First-principles data

formula	symmetry	system	experimental value	theory	remark	conduction band minimum below the vacuum level [eV]
HgCd2S2Se	P3m1	(11-20) surface, 6.3 Å film	-	PBEsol	-	4.35
Al2SeS	-	Cd substituting for Al (next to 1 Al and 3 S) in a sheet, 7.14% Cd	-	HSE06@PBE	doubtful	5.49
Sb	-	(0001) film, about 7 Å thick	-	revPBE	-	3.81
tetragonal CdTeMoO6	P-421m, tetragonal	sheet, 2 monolayers	-	PBE+D3(BJ)	-	4.89
tetragonal Mg4SiGe	P4/mmm, tetragonal	(101) surface plane, 14.5 Å thick film	-	r2SCAN	-	2.71
rhombohedral Pb4S3Se	R-3m, rhombohedral	(10-10) surface plane, 6.2 Å thick film	-	HSE06	-	4.18
rhombohedral In2TeSe	R3m, rhombohedral	sheet, 1L	-	PBE+D4	doubtful	4.11
orthorhombic Ge5Si	Imm2, orthorhombic	(010) surface plane, 18.2 Å layer with hydrogen surface passivation	-	HSE03	-	3.67
tetragonal silicon diselenide (SiSe2)	I-42d, tetragonal	(110) surface plane, 6.0 Å thick film	-	r2SCAN	-	4.31
tetragonal In3P2Sb	I-4m2, tetragonal	(100) surface plane, 6.5 Å thick film	-	HSE06+D3(BJ)	-	4.39
monoclinic Pt2SnS3Se3	Cm, monoclinic	sheet, 1L	-	HSE06@PBE	doubtful	4.31
HfRuTiN3	Imm2	(010) surface, 8.3 Å film	-	PBEsol	-	3.62
rhombohedral AlInPAs	R3m, rhombohedral	(11-20) surface plane, 4.1 Å thick film	-	PBE	-	3.79
BiSbSe2Te	-	sheet	-	r2SCAN	-	4.60
B2NP	P3m1	(11-20) surface, 5.8 Å film	-	PBE	-	4.41
BiSbI3Br3	-	sheet	-	HSEsol	doubtful	4.19
rock-salt RbH	Fm-3m	(110) surface, 12.6 Å film	-	TPSS	-	0.71
orthorhombic PAsO4	Pnma, orthorhombic	sheet, 1L	-	HSE06@PBE	-	3.89
orthorhombic zinc monoarsenide	-	(001) surface plane, 7.6 Å thick film	-	PBE+D3	-	3.90
monoclinic Zn2Mg5O7	C2/m, monoclinic	(100) surface plane, 9.4 Å thick film	-	HSE06@PBE	-	2.30
melilite-type La2Si3N4O3	-	(100) surface plane, 11.7 Å thick film	-	r2SCAN	-	1.88
rhombohedral In2Y3N5	R-3m, rhombohedral	(11-20) surface plane, 3.4 Å thick film	-	PBE	-	3.02
titanium dioxide(B)	C2/m, monoclinic	(001) surface plane, 12.7 Å thick film	TiO2 (phase not stated): electron affinity 4 eV	PBEsol	-	4.65
In2NP	-	(100) film, film thickness ~8 Å, plane indexed on the ordered lattice, Sb replacing the outermost P atoms	-	LDA	-	4.30
Sc2TiSiO7	Cm	(010) surface, 8.7 Å film	-	PBEsol	-	2.54
rhombohedral rubidium hexafluoroantimonate (RbSbF6)	R-3, rhombohedral	(11-20) surface plane, 15.5 Å thick film	-	LDA	-	5.02
MgGeSi2O6	R3	sheet, 2 layers	-	HSE06@PBE	doubtful	0.83
wurtzite cadmium selenide	-	(10-10) surface plane, 7.4 Å thick film	CdSe (P63mc): electron affinity 4.95 eV (approximate value)	PBEsol+D3(BJ)	-	4.37
monoclinic hafnium titanate (HfTiO4)	P2/c, monoclinic	(001) surface plane, 7.7 Å thick film	-	PBE	-	3.71
α-cristobalite-like CO2	P41212	(100) surface, 4.0 Å film	-	PBE0@PBE	-	2.14
pyrite-type tin dioxide	Pa-3, cubic	(001) surface plane, 10.2 Å thick film	SnO2 (P42/mnm): electron affinity 4.8 eV	HSE06@PBE	-	6.58
monoclinic SiGe	Cm, monoclinic	(010) surface plane, 7.9 Å layer with hydrogen surface passivation	-	PBE0@PBE	-	2.82